Simulation summary

[BEEF-vdW] D019 Co3W, -1.5% biaxial strain in the (10-10) plane: mean density of states in a window of roughly ±0.2 eV centred on EF = 0.607 states/eV per atom, spin polarization near the Fermi level = -29.06 %, maximum spin magnetic moment on a single atom = 0.400 μB
[r2SCAN+D3(BJ)-ATM] HgK2Cl4 (#12) (remark: doubtful: it includes the strain energy of another functional's geometry): heat of formation = -1.7 eV atom⁻¹
[r²SCAN] CuLa2LiO2S2 (#115), +1.6% biaxial strain in the (100) plane: length of lattice vector c = 8.698 Å, crystal density = 5.267 g/cc, average nearest-neighbor distance = 2.381 Å, shortest O nearest-neighbour distance = 2.354 Å, maximum distance from O to its first-shell neighbors = 2.387 Å, out-of-plane strain ε⊥ for the (100) orientation = -0.834 %
[MACE-MPA-0 (machine-learned potential)] Ga2AgZr (#123): C44 = 60.94 GPa, νH = 0.282, isotropic aggregate VP = 4.611 km/s, transverse sound velocity vt of the polycrystalline aggregate = 2.541 km/s, Debye temperature ΘD from the average sound velocity = 321.7 K
[PBEsol] ordered Cd0.2Zn0.8Te (#156), -2% biaxial strain in the (0001) plane: minimum optical phonon frequency ω_min at the Γ point (imaginary modes negative) = 14.94 cm^-1
[PBEsol] PbCdAs2 (#115) (remark: without LO-TO splitting): highest-frequency Γ mode without LO–TO splitting = 198 cm^-1
[r²SCAN] GaBa3O4F (#140): calculated smallest direct gap = 4.803 eV
[r²SCAN] NbSi4C2Ge3 (#44): minimum optical phonon frequency ω_min at the Γ point (imaginary modes negative) = 93.30 cm^-1
[PBEsol] CuNiZr (#107), on the lattice of TiNiCu: minimum optical phonon frequency ω_min at the Γ point (imaginary modes negative) = 228.1 cm^-1
[PET-OMAD-S (machine-learned potential)] Ag2ZnSiSSe3 (Cm), -2.4% biaxial strain in the (100) plane: average volume per atom = 22 Å3/atom
[HISS] BaCd3O4 (Cmmm): average volume per atom = 18 Å3/atom
[HISS] ordered SnS1.5Se0.5 (#46), -3% biaxial strain in the (001) plane, other dimensions held: calculated smallest direct gap = 1.611 eV
[rVV10] AgIn (I41/amd): mean density of states in a window of roughly ±0.2 eV centred on EF = 0.332 states/eV per atom, average band velocity magnitude at EF = 11.31 10⁵ m/s
[r²SCAN] V2B3 (#63), +2% uniaxial strain along [100]: maximum distance from V to its first-shell neighbors = 2.371 Å, ⟨ε⊥⟩ = -0.340 %
[r²SCAN] ordered Mg0.2Zn0.8Te (#82): average electron effective mass = 0.13 m_0
[HSE06] RbKZnSn (P21/m), +2.4% biaxial strain in the (001) plane (remark: doubtful: the k-points may have missed a band edge, or a crossing of bands): calculated Eg = 0.7 eV
[r²SCAN] SnCs2P2 (#72): heat of formation = -0.5 eV atom⁻¹
[SOGGA] BiMgCsBr6 (#149) (remark: without LO-TO splitting): highest-frequency Γ mode without LO–TO splitting = 245 cm^-1
[r2SCAN+D3(BJ)] SbAsS2F2 (Pmn21): average volume per atom = 18 Å3/atom
[GFN1-xTB (tight binding)] AlB4N5 (R3m): average volume per atom = 7 Å3/atom
[r²SCAN] Zn3PbSe2Te2 (#38), on the lattice of PbCd3Se2Te2: calculated smallest direct gap = 1.395 eV
[PBEsol] LaYSe3 (Pnma) (remark: doubtful: two programs disagree under PBEsol): average electron effective mass = 1.06 m_0
[HSE06] AlLuY2O6 (#148), -1% biaxial strain in the (10-10) plane: calculated smallest direct gap = 5.808 eV
[HSE06] orthorhombic ZnSiN2 (Pna21), +3.6% shear strain between [001] and [100]: calculated smallest direct gap = 5.126 eV